Calculated properties

Within DFT-r2SCAN, Cl substituting for Cu at the coincidence interface of Al-terminated θ-CuAl2(001) with O-terminated α-quartz SiO2(0001) (most stable site, one solute atom per 1.08 nm², matched at 3:5 surface cells, rotated by 15°, SiO2 strained by 3.5% and -0.4%) (remark: an idealized interface, with no sites tried inside the SiO2; the partner has distorted; a lower structure may exist) is found to have a nearest Al neighbor distance of the Cl solute of 2.27 Å, a nearest O neighbor distance of the Cl solute of 2.82 Å, a Bader charge of solute Cl of -0.94 e and an atomic volume of the Cl solute (Voronoi) of 20.6 Å3.
Within DFT-r2SCAN, Cl substituting for Cu at the Σ5 (310)[001] symmetric tilt grain boundary in θ-CuAl2 (most stable site, one solute atom per 0.91 nm²) is found to have a nearest Al neighbor distance of the Cl solute of 2.33 Å, a nearest Cu neighbor distance of the Cl solute of 2.42 Å and an atomic volume of the Cl solute (Voronoi) of 16.6 Å3.
Cl_Sc at the Σ5 (210)[001] STGB in L1₂ Al3Sc (most stable site, one solute atom per 1.12 nm²) was studied in DFT-r2SCAN, where its nearest Al neighbor distance of the Cl solute equals 2.47 Å, its nearest Sc neighbor distance of the Cl solute equals 2.86 Å and its atomic volume of the Cl solute (Voronoi) equals 22.4 Å3.
substitutional Cl on the Ni sublattice at the Σ7 (321)/[-111] STGB in CsCl-type NiAl (most stable site, one solute atom per 0.92 nm²) was studied in DFT-r2SCAN, where its nearest Al neighbor distance of the Cl solute equals 2.24 Å, its nearest Ni neighbor distance of the Cl solute equals 2.31 Å, its Bader charge of solute Cl equals -1.08 e and its atomic volume of the Cl solute (Voronoi) equals 15.4 Å3.